Calculated properties

YSc2Al2N5 (Immm) by DFT-PBE (remark: doubtful: it includes the strain energy of another functional's geometry) => energy relative to the composition-weighted average of YSc$_4$N$_5$ and YAl$_4$N$_5$ in their Immm forms 101.0 meV/atom